NbS2 (Fmm2) was studied in DFT (PBEsol), where its N(E) within ~0.2 eV of E_F equals 0.906 states/eV per atom and its mean Fermi velocity ⟨v_F⟩ equals 2.383 10⁵ m/s. Within r2SCAN+rVV10, TiTaFePt (F-43m, cubic) is found to have a N(E) within ~0.2 eV of E_F of 1.055 states/eV per atom, a mean Fermi velocity ⟨v_F⟩ of 2.913 10⁵ m/s, a spin polarization ratio near the Fermi energy of -5.41 % and a largest single-site spin moment (m_max) of 2.182 Bohr magnetons. Within rev-vdW-DF2, HfVSe2Te2 (P3m1) (at 1.5 GPa) is found to have a N(E) within ~0.2 eV of E_F of 0.538 states/eV per atom, a spin polarization ratio near the Fermi energy of 55.65 % and a largest single-site spin moment (m_max) of 1.258 Bohr magnetons. Within DFT (r2SCAN), Nb3V (Cmcm) is found to have a N(E) within ~0.2 eV of E_F of 1.419 states/eV per atom. Within PBEsol+SOC, UFe4Si4 (I4/m) (+3.6% biaxial strain in the (001) plane) (remark: not the ground state) is found to have a N(E) within ~0.2 eV of E_F of 1.199 states/eV per atom, a largest single-site spin moment (m_max) of 1.793 Bohr magnetons and a maximum magnitude of the site-projected orbital moment of 2.067 Bohr magnetons. YAuSi (P63/mmc) (on the lattice of YCuSi) was studied in rev-vdW-DF2, where its N(E) within ~0.2 eV of E_F equals 0.378 states/eV per atom. PtBi2SnO6 (R3) was studied in DFT (LDA), where its N(E) within ~0.2 eV of E_F equals 0.161 states/eV per atom. Hf3Ta2N5 (C2/m, monoclinic) (+2.4% biaxial strain in the (001) plane) was studied in DFT (r2SCAN), where its N(E) within ~0.2 eV of E_F equals 0.288 states/eV per atom, its total energy per atom referenced to zero strain equals 21.60 meV atom⁻¹ and its average in-plane stress (tensile positive) equals 12.47 GPa. Within DFT (r2SCAN), Sn3CGe2 (Imm2) (at 6 GPa) is found to have a N(E) within ~0.2 eV of E_F of 0.060 states/eV per atom. LuGeTeO6 (P312, trigonal) was studied in r2SCAN+rVV10 (remark: doubtful: the average over energy may be far from the value at the Fermi level itself, and can even change the other way), where its N(E) within ~0.2 eV of E_F equals 0.456 states/eV per atom. tetragonal dichromium boride (-2% biaxial strain in the (001) plane) was studied in WC, where its N(E) within ~0.2 eV of E_F equals 0.823 states/eV per atom. Within hybrid DFT (HSE06), Fe3CoSi4 (R3, rhombohedral) is found to have a N(E) within ~0.2 eV of E_F of 0.190 states/eV per atom, a spin polarization ratio near the Fermi energy of 38.51 % and a largest single-site spin moment (m_max) of 1.788 Bohr magnetons. WRu3CoSi5 (P4mm, tetragonal) was studied in DFT (PBEsol), where its N(E) within ~0.2 eV of E_F equals 0.476 states/eV per atom, its G_VRH equals 84.98 GPa, its E_VRH equals 229.7 GPa, its single-crystal elastic constant C11 equals 402.5 GPa, its single-crystal elastic constant C12 equals 195.0 GPa and its single-crystal elastic constant C13 equals 170.5 GPa. Mo2S3 (P21/m) (+2.25% biaxial strain in the (001) plane) was studied in AM05 (remark: doubtful: the average over energy may be far from the value at the Fermi level itself, and can even change the other way), where its N(E) within ~0.2 eV of E_F equals 0.433 states/eV per atom. Fe2Pt3Ni2 (R3m, rhombohedral) was studied in DFT (PBEsol), where its N(E) within ~0.2 eV of E_F equals 1.153 states/eV per atom, its spin polarization ratio near the Fermi energy equals -53.01 % and its largest single-site spin moment (m_max) equals 2.797 Bohr magnetons. ZrPtGe2 (P4/nmm, tetragonal) was studied in DFT (PBEsol), where its N(E) within ~0.2 eV of E_F equals 0.488 states/eV per atom. Within SG4, BaSrRhGe (R3m, rhombohedral) (-1% biaxial strain in the (0001) plane) is found to have a N(E) within ~0.2 eV of E_F of 1.061 states/eV per atom, a total energy per atom referenced to zero strain of 2.142 meV atom⁻¹ and an average in-plane stress (tensile positive) of -0.932 GPa. ordered Ta2In0.5Ga0.5 (C2/m, monoclinic) (-1% biaxial strain in the (001) plane) was studied in DFT (r2SCAN), where its N(E) within ~0.2 eV of E_F equals 0.773 states/eV per atom, its total energy per atom referenced to zero strain equals 2.614 meV atom⁻¹ and its average in-plane stress (tensile positive) equals -2.389 GPa. Within DFT (LDA), ScMnPd2 (P4/mmm, tetragonal) is found to have a N(E) within ~0.2 eV of E_F of 0.632 states/eV per atom, a mean Fermi velocity ⟨v_F⟩ of 3.455 10⁵ m/s, a spin polarization ratio near the Fermi energy of -83.37 % and a largest single-site spin moment (m_max) of 3.441 Bohr magnetons. KCu4Bi3 (P4/mmm, tetragonal) was studied in WC, where its N(E) within ~0.2 eV of E_F equals 0.252 states/eV per atom. Sc6Sn2As (P-62m) was studied in HSEsol, where its N(E) within ~0.2 eV of E_F equals 0.643 states/eV per atom. Within vdW-DF, Ti3Mo4 (I4/mmm, tetragonal) (+1.6% biaxial strain in the (001) plane) is found to have a N(E) within ~0.2 eV of E_F of 1.128 states/eV per atom. Co4NiPt4Cu (Cm) (at 6 GPa) was studied in DFT (PBEsol), where its N(E) within ~0.2 eV of E_F equals 1.002 states/eV per atom, its spin polarization ratio near the Fermi energy equals -56.83 % and its largest single-site spin moment (m_max) equals 1.888 Bohr magnetons. Zn2AlO4 (I4/mmm, tetragonal) was studied in vdW-DF, where its N(E) within ~0.2 eV of E_F equals 0.715 states/eV per atom. Fe6O (P-31m, trigonal) was studied in DFT (r2SCAN), where its N(E) within ~0.2 eV of E_F equals 0.682 states/eV per atom, its spin polarization ratio near the Fermi energy equals -72.32 % and its largest single-site spin moment (m_max) equals 2.931 Bohr magnetons. ScTi3Bi2P2 (P3m1, trigonal) was studied in DFT (PBEsol), where its N(E) within ~0.2 eV of E_F equals 0.722 states/eV per atom, its G_VRH equals 41.22 GPa, its E_VRH equals 109.1 GPa, its single-crystal elastic constant C11 equals 132.2 GPa, its single-crystal elastic constant C12 equals 94.05 GPa and its single-crystal elastic constant C13 equals 81.25 GPa. InGa2 (I4/mmm, tetragonal) was studied in DFT (LDA) (remark: doubtful), where its N(E) within ~0.2 eV of E_F equals 0.356 states/eV per atom and its mean Fermi velocity ⟨v_F⟩ equals 12.85 10⁵ m/s. WIrCo2 (Cmcm, orthorhombic) was studied in PBEsol+SOC, where its N(E) within ~0.2 eV of E_F equals 0.797 states/eV per atom, its largest single-site spin moment (m_max) equals 0.285 Bohr magnetons and its maximum magnitude of the site-projected orbital moment equals 0.012 Bohr magnetons. Within WC, Ga3AlN3As (Pm, monoclinic) is found to have a N(E) within ~0.2 eV of E_F of 0.052 states/eV per atom. HfMo2Se4Te2 (Cm) was studied in DFT (r2SCAN), where its N(E) within ~0.2 eV of E_F equals 0.439 states/eV per atom. Nb4CrOsB4 (P4/m, tetragonal) was studied in SCAN+rVV10, where its N(E) within ~0.2 eV of E_F equals 0.422 states/eV per atom. TaFe6Ga (P4/mmm, tetragonal) was studied in DFT (PBEsol), where its N(E) within ~0.2 eV of E_F equals 0.754 states/eV per atom, its spin polarization ratio near the Fermi energy equals -46.18 %, its largest single-site spin moment (m_max) equals 2.087 Bohr magnetons, its magnetocrystalline anisotropy energy (MAE, easy axis positive) equals 0.038 meV atom⁻¹, its magnetocrystalline anisotropy energy density (positive for an easy axis) equals 0.502 MJ/m³ and its orbital contribution to the magnetic moment of the most magnetic element equals 0.071 Bohr magnetons.